Simulation summary

PBEsol ΔSCF on r²SCAN geometries predicts that a Ti atom (bonded to 5 N at 2.02 to 2.19 Å and 1 Cl at 2.54 Å; bonded to the added Cl; in the electrode's outer plane) at Cl on O's site (2.3 Å into the monoclinic ZrO2(010) from the electrode's outer plane) in a stack of TiN(001)/monoclinic ZrO2(010)/TiN(001) capacitor (remark: atoms' shifts narrowly missed their lab check; one small model of the interface; the stack has a lower, rebuilt form; includes a wider rearrangement of the stack; the stack's own moments are left out) has a Ti 2p3/2 BE (vs. EF, calibrated to one measured line) of 455.39 eV, a Ti 2p binding energy shift with respect to the average peak position within the electrode without the defect of -0.16 eV, a Ti 2p core-level shift in the initial-state approximation, relative to the average for atoms inside the electrode in the absence of the defect of -0.15 eV and a contribution of final-state effects to the titanium 2p XPS shift from the mean peak position inside the electrode of the defect-free system of -0.01 eV.